First-principles data

Task: estimate the PBE+U result for Gd2Si3N4O3 [P-421m].
Answer: ΔEf -2.4 eV/atom

Q: What does PBE give for ordered W₀.₅Mo₀.₅N [P6₃/mmc, #194] ((0001) biaxial strain, ε = -0.8%)?
A: The V/N is 10 A^3/atom.